Calculated properties

Task: estimate the r2SCAN on r2SCAN+rVV10 geometries result for a surface Si atom (bonded to 3 Si, and to Cl of the adsorbate; 0.3 Å below the adsorbate-free surface's top heavy atom) beside reacted SiMe2Cl2 (split into C2H6ClSi (on Si) and Cl (on Si)) on unpassivated silicon (100) in the p(2×2) tilted-dimer structure (coverage 0.85 per nm²) (remark: other products may be lower).
Answer: Bader charge of Si (ground state) 0.51 e and Bader charge of Si (with the core hole, counting its charge) -0.53 e

Q: What does r2SCAN on r2SCAN+rVV10 geometries give for a surface Si atom (bonded to F and 3 O, and to N of the adsorbate; 1.2 Å below the adsorbate-free surface's top heavy atom) beside intact adsorbed SiMe3(NMe2) on α-cristobalite SiO2(101) with 4.9 F per nm² (coverage 0.61 per nm²)?
A: The Bader charge of Si (ground state) is 3.23 e and the Bader charge of Si (with the core hole, counting its charge) is 3.36 e.

Q: What does r²SCAN give for C on Si's site next to Ge on Si's site in beta-Si3N4 (space group P63/m) (charge -2)?
A: The Bader charge of Si (one atom 2.8 Å from the defect's centre) is 3.09 e, the Bader charge of N (one atom 2.9 Å from the defect's centre) is -2.12 e, the Bader charge of Si (one atom 3.0 Å from the defect's centre) is 3.11 e, the Bader charge of N (one atom 3.0 Å from the defect's centre) is -2.13 e, the Bader charge of N (mean over 2 atoms 3.3 Å from the defect's centre) is -2.33 e and the Bader charge of Si (one atom 3.3 Å from the defect's centre) is 3.09 e.